Simulation summary

* YZr2Ni3InBi2 (space group No. 44), temperature: 300: r2SCAN+rVV10 κ_ph ∥ c (300 K, BTE, r2SCAN) 7.55 W m⁻¹ K⁻¹
* Ba3HgAl2O5Te (space group No. 198), temperature: 300: r2SCAN meta-GGA κ_ph ∥ c (300 K, BTE, r2SCAN) 1.16 W m⁻¹ K⁻¹
* MgHfSe2 (magnesium hafnium selenide) (space group No. 194), temperature: 300: r2SCAN+rVV10 κ_ph ∥ c (300 K, BTE, r2SCAN) 10.57 W m⁻¹ K⁻¹
* zinc-blende ZnO, temperature: 300, grain: 20: r2SCAN meta-GGA κ_ph ∥ c (300 K, BTE, r2SCAN) 53.00 W m⁻¹ K⁻¹ [lab value: ZnO (P63mc): thermal conductivity = 54 W/(m K) (single crystal, along c, 300 K)]
* LiTaIrAl (space group F-43m), temperature: 300: r2SCAN meta-GGA κ_ph ∥ c (300 K, BTE, r2SCAN) 37.19 W m⁻¹ K⁻¹
* LiLuZnP2 (lithium lutetium zinc phosphide) (space group No. 156), temperature: 300: r2SCAN meta-GGA κ_ph ∥ c (300 K, BTE, r2SCAN) 6.43 W m⁻¹ K⁻¹
* CdAsP (space group No. 24), temperature: 300: r2SCAN meta-GGA κ_ph ∥ c (300 K, BTE, r2SCAN) 5.59 W m⁻¹ K⁻¹
* Ag2MgSnSe4 (silver magnesium tin selenide) (space group No. 82), temperature: 300: r2SCAN meta-GGA κ_ph ∥ c (300 K, BTE, r2SCAN) 0.57 W m⁻¹ K⁻¹
* baddeleyite-type TaON, temperature: 300: r2SCAN meta-GGA κ_ph ∥ c (300 K, BTE, r2SCAN) 23.73 W m⁻¹ K⁻¹
* MgBe3Se4 (magnesium beryllium selenide) (space group No. 215), temperature: 300: r2SCAN meta-GGA κ_ph ∥ c (300 K, BTE, r2SCAN) 28.86 W m⁻¹ K⁻¹
* ordered Mg0.75Cd0.25Po (space group No. 215), temperature: 300: r2SCAN+rVV10 κ_ph ∥ c (300 K, BTE, r2SCAN) 3.43 W m⁻¹ K⁻¹
* ordered CuMgHg1.5Cd0.5GaTe5 (space group No. 5), temperature: 300: r2SCAN meta-GGA κ_ph ∥ c (300 K, BTE, r2SCAN) 0.99 W m⁻¹ K⁻¹
* AgGaGeSiAs4 (space group No. 82), temperature: 300, grain: 50: r2SCAN meta-GGA κ_ph ∥ c (300 K, BTE, r2SCAN) 8.17 W m⁻¹ K⁻¹, fraction of bulk lattice thermal conductivity retained at a grain size of 50 nm at 300 K (r2SCAN) 32 %
* CsSbTe4 (space group No. 14), temperature: 300: r2SCAN+rVV10 κ_ph ∥ c (300 K, BTE, r2SCAN) 0.43 W m⁻¹ K⁻¹
* RaS (radium sulfide) (space group No. 225), temperature: 300: r2SCAN meta-GGA κ_ph ∥ c (300 K, BTE, r2SCAN) 6.53 W m⁻¹ K⁻¹
* LiBe2BO4 (space group Pc), temperature: 300: r2SCAN meta-GGA κ_ph ∥ c (300 K, BTE, r2SCAN) 81.06 W m⁻¹ K⁻¹